Computed values

[hybrid DFT (HSE06)] CsAgSe (Cmcm, #63): calculated minimum direct band gap = 3.02 eV
[DFT (r2SCAN)] Pb2HfTiO6 (R3m, #160), (10-10) surface plane: surface energy = 1.05 J/m^2
[an optimally tuned hybrid with spin-orbit coupling] Zn4In2As3I5 (Pmm2, #25): calculated E_gap = 1.42 eV
[DD-RSH-CAM with spin-orbit coupling] In4Ge4Si4AsP3 (Cm, #8): calculated E_gap = 1.15 eV
[DFT (r2SCAN)] MgS (P63/mmc, #194): K0 = 65 GPa; vs lab value: MgS (Fm-3m): bulk modulus = 78.9 GPa
[the Bethe-Salpeter equation (on r2SCAN's bands)] LaCdGaTiO6 (Pc, #7): BSE binding energy of the lowest singlet exciton = 0.831 eV, energy offset ΔE of the lowest optically bright exciton from the lowest singlet state = 63 meV, splitting between the lowest singlet and the first non-dark singlet = 32 meV, total oscillator strength f_tot of the first bright exciton = 0.14 per nm³, polarization-maximized oscillator strength of the lowest bright excitonic transition = 0.4 per nm³, ΔEST = 154.2 meV
[AMSET without the carriers' screening of phonons (r2SCAN's bands fitted to HSE06's, with spin-orbit coupling)] LaCo4Sn3Sb9 (R3, #146): AMSET-calculated electron mobility μe at 300 K = 197 cm²/Vs, maximum n-type power factor at 300 K (AMSET) = 84.4 μW/(cm K²), thermoelectric power from AMSET for 10¹⁹ electrons/cm³ at 300 K = -346 μV/K, maximum figure of merit zT under electron doping at 300 K using an assumed lattice thermal conductivity = 1.07, AMSET-calculated n-type mobility at 300 K along the axis with the second-highest mobility = 186 cm²/Vs, Fröhlich scattering rate for electrons in the pristine material at 300 K = 17.4 per ps
[DFT (PBEsol)] Ti2O2N (C2/m, #12): G-modulus = 107 GPa, E = 274 GPa
[AMSET without the carriers' screening of phonons (r2SCAN's bands fitted to HSE06's, with spin-orbit coupling)] NaHgCdInTe4 (I-4, #82), temperature: 600, bands: hse06, carriers: holes, doping: 19: p-type Seebeck coefficient S (10¹⁹ cm⁻³, 600 K, AMSET) = 400 μV/K, p-type PF_max (AMSET, 600 K) = 7.4 μW/(cm K²), maximum p-type power factor along the best axis at 600 K from AMSET = 7.6 μW/(cm K²), p-type power factor anisotropy at 600 K (AMSET, best-axis peak over worst-axis value at the same doping) = 1.1, ZT_max (p-type, T = 600 K, κph assumed) = 0.35
[r2SCANh] MgZn2BeS4 (I-42m, #121): calculated E_gap = 4.24 eV
[DFT (r2SCAN)] CaGd2ThAs4 (I4/mmm): calculated E_gap = 0.00 eV
[phonons alone in r2SCAN, at 300 K] ScCoAlSi (Cmc21, #36): mean free path of conduction electrons at 300 K with the r2SCAN meta-GGA = 7.0 nm
[the Boltzmann equation for a metal (r2SCAN, scaled by Ziman's formula, with PBEsol's spin-orbit correction)] moncheite (PtTe2): ρph(77 K) from Ziman's formula (r2SCAN, with any SOC correction) = 7.35 uOhm cm
[r2SCAN+rVV10] TlCu3In6SiTe13 (P1, #1), (101) surface plane (remark: may be polar): surface energy = 0.43 J/m^2
[DFT (r2SCAN)] BaCaSi (Pnma, #62): volumetric mass density = 3.44 g cm⁻³, decomposition energy (negative if stable) = -39 meV/atom, crystal binding energy relative to isolated atoms = 3.46 eV atom⁻¹
[r2SCAN0] K2Hf3O6(O2) (P21/m, #11): decomposition energy (negative if stable) = 76 meV/atom